Simulation summary

At the PBEsol level, In-doped zinc-blende ZnO (8.33% of cation sites) with 4.17% compensating cation vacancies (no applied stress, one SQS realization with cell contents Zn42In4O48) (remark: not checked against measurements) shows a lattice constant a of 4.564 Å. At the PBEsol level, AlN with dual cation substitution by Mg (16.7%) and Hf (16.7%) in the layered-hexagonal (h-BN-type) phase, layers held planar (lattice-matched in plane to wurtzite (0001), biaxially strained by -3%, one SQS supercell (Al32Mg8Hf8N48)) (remark: not checked against measurements) shows a lattice constant a of 3.146 Å and a lattice constant c of 4.671 Å. According to r2SCAN, Li/Y co-doped rocksalt ZnO with 4.17% Li and 4.17% Y on the cation sites (no applied stress, one SQS realization with cell contents Zn44Li2Y2O48) (remark: not checked against measurements) has a lattice constant a of 4.292 Å. According to r2SCAN+rVV10, AlN with dual cation substitution by Mg (8.33%) and Hf (8.33%) in the layered-hexagonal (h-BN-type) phase, layers held planar (lattice-matched in plane to wurtzite (0001), biaxially strained by -2%, one SQS supercell (Al40Mg4Hf4N48)) (remark: not checked against measurements) has a lattice constant a of 3.108 Å and a lattice constant c of 4.597 Å. At the LDA level, perovskite BaZrO3 with 1 Mg for Ba in 8 formula units (stress-free, space group Amm2, pseudocubic axes a ≤ b ≤ c) (remark: not checked against measurements) shows a lattice constant a of 4.106 Å, a lattice constant b of 4.146 Å, a lattice constant c of 4.146 Å, a volume per formula unit of 70.57 Å³, a mean bond angle at the anions that join octahedra of 165.6 degrees and a largest deviation of a cell angle from 90° of 0.8 degrees. According to r2SCAN, rock salt Al0.67Sc0.33N with As on 8.33% of the anion sites (no applied stress, one SQS realization with cell contents Al32Sc16N44As4) (remark: not checked against measurements) has a lattice constant a of 4.362 Å. At the PBEsol level, In-doped rutile TiO2 with 1 In replacing Ti and 1 interstitial Li per 16 formula units (most stable configuration found, cell and ions fully relaxed, P1 symmetry, ideal rutile axes (a ≤ b)) (remark: not checked against measurements; the rutile cell can't hold a distortion that may lower it) shows a lattice constant a of 4.613 Å, a lattice constant b of 4.677 Å, a lattice constant c of 2.955 Å, a volume per formula unit of 31.88 Å³ and a largest deviation of a cell angle from 90° of 0.1 degrees. According to LDA, AlN with dual cation substitution by Li (12.5%) and P (12.5%) in the layered-hexagonal (h-BN-type) phase, layers held planar (no applied stress, one SQS realization with cell contents Al36Li6P6N48) (remark: not checked against measurements) has a lattice constant a of 3.274 Å and a lattice constant c of 4.064 Å. According to RPBE, the Cu-Al compound CuAl2 [No. 140] (C16-type structure) has a lattice constant a of 6.101 Å and a lattice constant c of 4.917 Å. In experiments on it, a = 6.05, c = 4.87 Å (C16, stable form). At the LDA level, AlN with dual cation substitution by Be (4.17%) and Ge (4.17%) in the layered-hexagonal (h-BN-type) phase, layers held planar (no applied stress, one SQS realization with cell contents Al44Be2Ge2N48) (remark: not checked against measurements) shows a lattice constant a of 3.258 Å and a lattice constant c of 4.135 Å. According to PBEsol, magnesium-doped cubic rocksalt AlN (18.8% of cation sites) with a compensating nitrogen deficiency of 6.25% of the N sites (no applied stress, one SQS realization with cell contents Al39Mg9N45) (remark: not checked against measurements) has a lattice constant a of 4.116 Å. At the LDA level, wurtzite AlN with Mg on 25% of the cation sites and Zr on 25% of the cation sites, with the dopants confined to every second basal plane (stress-free, Al24Mg12Zr12N48 cell) (remark: not checked against measurements) shows a lattice constant a of 3.283 Å and a lattice constant c of 5.096 Å. At the PBEsol level, Zn+Sn co-substituted GaN in the zinc blende structure (cation site fractions: Zn 16.7%, Sn 16.7%) (no applied stress, one SQS realization with cell contents Ga32Zn8Sn8N48) (remark: not checked against measurements) shows a lattice constant a of 4.584 Å. According to r2SCAN, sphalerite-type Al0.67Sc0.33N with 8.33% Ti occupancy of the cation sites and 8.33% C occupancy of the anion sites (no applied stress, one SQS realization with cell contents Al28Sc16Ti4C4N44) (remark: not checked against measurements) has a lattice constant a of 4.570 Å. According to r2SCAN+rVV10, vacancy-compensated, anion-doped Pca2₁ Hf0.5Zr0.5O2 with C on 1.56% of anion sites and 1.56% of O sites empty (no applied stress, one SQS realization with cell contents Hf16Zr16CO62) (remark: not checked against measurements) has a lattice constant a of 5.229 Å, a lattice constant b of 5.059 Å and a lattice constant c of 5.085 Å. According to PBEsol, perovskite-type BaTiO3 in which calcium replaces 2 of the barium atoms and hafnium replaces 2 of the titanium atoms in 8 formula units (a single stress-free quasirandom cell with Cm symmetry, pseudocubic lattice constants a ≤ b ≤ c) (remark: not checked against measurements; its symmetry isn't settled) has a lattice constant a of 3.976 Å, a lattice constant b of 3.976 Å, a lattice constant c of 4.106 Å, a volume per formula unit of 64.90 Å³, a mean bond angle at the anions that join octahedra of 171.4 degrees and a largest deviation of a cell angle from 90° of 0.3 degrees. At the r2SCAN+rVV10 level, perovskite (SrTiO3)_8 containing 4 substitutional Ba at Sr positions (one quasi-random cell, (110) film at 0% biaxial strain, space group Cc, pseudocubic axes a ≤ b) (remark: not checked against measurements; for one orientation of the dopants) shows a lattice constant a of 3.951 Å, a lattice constant b of 3.951 Å, a lattice constant c of 3.950 Å, a volume per formula unit of 61.67 Å³, a mean bond angle at the anions that join octahedra of 174.0 degrees and a largest deviation of a cell angle from 90° of 0.1 degrees. At the r2SCAN level, AlN in the flat-layer P6_3/mmc-type hexagonal structure (planarity imposed), 33.3% of cation sites occupied by Y (lattice-matched in plane to wurtzite (0001), biaxially strained by -2%, one SQS supercell (Al32Y16N48)) (remark: not checked against measurements) shows a lattice constant a of 3.283 Å and a lattice constant c of 5.251 Å. At the PBEsol level, perovskite-type CaTiO3 in which strontium replaces 1 of the calcium atoms and zirconium replaces 1 of the titanium atoms in 8 formula units (single stress-free SQS cell, P1, axes apc ≤ bpc ≤ cpc) (remark: not checked against measurements) shows a lattice constant a of 3.834 Å, a lattice constant b of 3.846 Å, a lattice constant c of 3.853 Å and a volume per formula unit of 56.80 Å³. According to r2SCAN, polar orthorhombic (Pca21) ZrO2 with Sn on 6.25% of the cation sites ((001) film at 0% biaxial strain, one quasi-random Zr30Sn2O64 cell) (remark: not checked against measurements) has a lattice constant a of 5.297 Å, a lattice constant b of 5.068 Å and a lattice constant c of 5.100 Å. At the r2SCAN+rVV10 level, layered hexagonal (held flat) ZnO with Ga on 12.5% of the cation sites and compensating vacancies on 6.25% of the cation sites (stress-free, one quasi-random Zn39Ga6O48 cell) shows a lattice constant a of 3.396 Å and a lattice constant c of 4.432 Å. According to LDA, rutile TiO2 with 1 Ti replaced by Lu and 1 O by F in a supercell of 16 formula units (most stable configuration found, cell and ions fully relaxed, Cm symmetry, ideal rutile axes (a ≤ b)) (remark: not checked against measurements; the rutile cell can't hold a distortion that may lower it) has a lattice constant a of 4.576 Å, a lattice constant b of 4.576 Å, a lattice constant c of 2.946 Å, a volume per formula unit of 30.85 Å³ and a largest deviation of a cell angle from 90° of 0.2 degrees. According to LDA, layered hexagonal (held flat) GaN with Li on 4.17% of the cation sites and Ti on 8.33% of the cation sites (stress-free, one quasi-random Ga42Ti4Li2N48 cell) (remark: not checked against measurements) has a lattice constant a of 3.297 Å and a lattice constant c of 4.595 Å. At the PBEsol level, Li/Ta co-doped rocksalt GaN with 8.33% Li and 8.33% Ta on the cation sites (no applied stress, one SQS realization with cell contents Ga40Li4Ta4N48) (remark: not checked against measurements) shows a lattice constant a of 4.249 Å. At the HSE06 level, cation-codoped polar orthorhombic HfO2 containing La (6.25% of cation sites) and V (6.25% of cation sites) (no applied stress, one SQS realization with cell contents Hf28La2V2O64) (remark: not checked against measurements) shows a lattice constant a of 5.319 Å, a lattice constant b of 5.061 Å and a lattice constant c of 5.100 Å. According to LDA, Zn0.67Mg0.33O, layered hexagonal, buckling suppressed by constraint, Zr dopant on 2.08% and compensating V_cation on 2.08% of cation sites (no applied stress, one SQS realization with cell contents Zn30Mg16ZrO48) (remark: not checked against measurements) has a lattice constant a of 3.403 Å and a lattice constant c of 4.344 Å. At the PBEsol level, polar orthorhombic (Pca21) HfO2 with La on 3.12% of the cation sites and V on 3.12% of the cation sites (stress-free, one quasi-random Hf30LaVO64 cell) (remark: not checked against measurements) shows a lattice constant a of 5.259 Å, a lattice constant b of 5.031 Å and a lattice constant c of 5.060 Å. At the LDA level, GaN with dual cation substitution by Sr (12.5%) and Sn (12.5%) in the layered-hexagonal (h-BN-type) phase, layers held planar (no applied stress, one SQS realization with cell contents Ga36Sr6Sn6N48) (remark: not checked against measurements) shows a lattice constant a of 3.443 Å and a lattice constant c of 4.744 Å. According to r2SCAN, cation-deficient wurtzite ZnO with 2.08% of cation sites vacant to compensate Ge on 2.08% of cation sites (no applied stress, one SQS realization with cell contents Zn46GeO48) (remark: not checked against measurements) has a lattice constant a of 3.238 Å and a lattice constant c of 5.208 Å. According to LDA, layered hexagonal (held flat) ZnO with Cd on 8.33% of the cation sites (clamped to the wurtzite phase's (0001) plane at 0% biaxial strain, one quasi-random Zn44Cd4O48 cell) (remark: not checked against measurements) has a lattice constant a of 3.218 Å and a lattice constant c of 4.829 Å. According to r2SCAN+rVV10, Li/Si co-doped rocksalt GaN with 8.33% Li and 16.7% Si on the cation sites (no applied stress, one SQS realization with cell contents Ga36Si8Li4N48) (remark: not checked against measurements) has a lattice constant a of 4.172 Å. According to LDA, Ruddlesden-Popper Sr5Ti4O13 with 4 Ca for Sr in 2 formula units (lowest arrangement found, stress-free, space group C2221, the ideal Ruddlesden-Popper cell's axes a ≤ b) (remark: not checked against measurements) has a lattice constant a of 3.852 Å, a lattice constant b of 3.852 Å, a lattice constant c of 34.357 Å, a volume per formula unit of 254.85 Å³, a mean bond angle at the anions that join octahedra of 169.9 degrees and a largest deviation of a cell angle from 90° of 0.3 degrees.